* Hf2TcRu (Fm-3m), no spin: r²SCAN formation enthalpy -0.7 eV atom⁻¹
* Sr2HfS4 (Pbam): r²SCAN total magnetic moment per atom 0.0 μB/atom
* K2NiP2 (Cmcm), neutral V_Ni center: r²SCAN vacancy-induced change in total magnetic moment 0.00 μB
* Bi3Sb (R3m), (10-17) surface: rev-vdW-DF2 surface formation energy 0.4 J m⁻²
* Ag16Mg7SnO32 (I-4): r²SCAN formation enthalpy -0.8 eV atom⁻¹
* NiOsSb6 (C2/m), (10-1) surface plane, no spin: r2SCAN+rVV10 surface formation energy 1.0 J m⁻²
* Sc4HfN4 (C2/m): r²SCAN G 137 GPa, Young modulus 328 GPa
* Sc3Zr2In3 (P63/mcm): r²SCAN atomic volume 24 Å³/atom
* CuInTeS (I212121): HSE06+D3 atomic volume 25 Å³/atom
* ScNiP (Pnma), (210) surface plane, no spin: r²SCAN surface formation energy 1.4 J m⁻²
* Sb4Te3S3 (Cm): derived from HSE06, and from the study of doping limits (r2SCAN+rVV10, against HSE06's band edges) width of the Fermi-level window between the doping limits 0.61 eV
* Zr3NiGe3 (C2/m), O_i center: r²SCAN binding energy of a single interstitial O atom 3.49 eV, volume change on inserting one O atom 6.1 Å³, ΔM_tot of the cell on adding one O atom 0.00 μB
* Zr3GaC (Cmcm): RPBE (remark: −3.22 eV and −2.96 eV on other faces) oxygen adsorption energy calculated with the RPBE functional -2.482 eV
* KLi2BN2 (I4/mmm): r²SCAN G 31 GPa, Young modulus 79 GPa
* GdCo3B2 (P6/mmm): r²SCAN formation enthalpy -0.4 eV atom⁻¹
* Li2BaAs (P4/nmm), (101) surface plane: r2SCAN+rVV10 surface formation energy 0.6 J m⁻²
* BaCa2Au4 (P-1): r²SCAN mass density 9.20 g cm⁻³, signed distance to the hull of all other phases (positive above) 59 meV/atom, cohesion energy 3.61 eV atom⁻¹, density of states at the Fermi level 0.39 per eV per atom
* MnTi3V8O28 (R-3): r²SCAN formation enthalpy -2.6 eV atom⁻¹
* CaO: r2SCAN+rVV10 (111) surface energy (lowest-energy termination) 2.316 J m⁻²
* double perovskite Mn2FeReO6: r2SCAN+U formation enthalpy -1.8 eV atom⁻¹
* K2PdS2 (Immm): HSE computed minimum direct energy gap 2.80 eV, computed band gap with SOC 2.24 eV
* Mn13Al4Ge2Sb2O28 (C2/m): r2SCAN+U G 53 GPa, Young modulus 142 GPa
* Ir4Cu2B3 (Amm2): r²SCAN K_0 267 GPa
* GdCu2O4 (C2/c): r²SCAN atomic volume 11 Å³/atom